Computed values

| formula | symmetry | measured | functional | remark | formation energy [eV per atom] |
|---|---|---|---|---|---|
| Ni2In-type Cu2In | - | formation enthalpy -24 kJ/mol (η) | GGA-PBE | doubtful: it includes the strain energy of another functional's geometry | 0.1 |
| Na3AsSe3 | No. 161 | - | r²SCAN | - | -0.9 |
| MgSiN2 (magnesium silicon nitride) | No. 166 | - | DFT-LDA | - | -1.3 |
| Sr2TiSnO6 | No. 225 | - | revTPSS | doubtful: it includes the strain energy of another functional's geometry | -2.8 |
| Hf4Ta3 | Imm2 | - | PET-OMat-S (machine-learned potential) | - | 0.2 |
| AlNi | No. 166 | AlNi (B2, Pm-3m): formation enthalpy -120 kJ/mol | GGA-PBEsol | - | -0.4 |
| Ba2SnSi2O8 | P4bm | - | DFT-LDA | - | -3.0 |
| Sr2ZrRuO6 | P4/mmm | - | rSCAN | not the ground state; doubtful: it includes the strain energy of another functional's geometry | -2.8 |
| L21 ZnCo2Ge | - | - | r²SCAN | - | 0.0 |
| GaB3N2As2 | No. 160 | - | SCAN | doubtful: it includes the strain energy of another functional's geometry | -0.2 |
| KCu4In6 | No. 187 | - | GGA-PBEsol | - | 0.0 |
| EuCo6Ge6 | No. 63 | - | PBE+U | - | -0.2 |
| Pb2TiSnO6 | Pmm2 | - | GGA-PBEsol | doubtful: it includes the strain energy of another functional's geometry | -1.9 |
| CdZnS2 | No. 187 | - | rev-vdW-DF2 | - | -0.5 |
| α′-CoFe | - | - | DFT-LDA | doubtful: it includes the strain energy of another functional's geometry | 0.1 |
| AlGaPN | No. 6 | - | GGA-PBEsol | - | -0.6 |
| Sc6InN7 | No. 166 | - | optB86b-vdW | doubtful: it includes the strain energy of another functional's geometry | -1.8 |
| Sr3HfTi2O9 | Cmmm | - | r²SCAN | - | -3.6 |
| Mg4Zr2SiGeN8 | P1 | - | SevenNet-l3i5 (machine-learned potential) | - | -1.0 |
| TaNb3C4 | No. 166 | - | GGA-PBE | doubtful: it includes the strain energy of another functional's geometry | -0.6 |
| ScBa2TaO6 | Pmm2 | - | LAK | - | -3.5 |
| KLiH2Te2 | No. 6 | - | MACE-MPA-0 (machine-learned potential) | - | -0.5 |
| In5NP3As | Cm | - | GGA-PBE | - | -0.1 |
| Mn2NiPd | P4/mmm | - | GGA-PBE | - | -0.2 |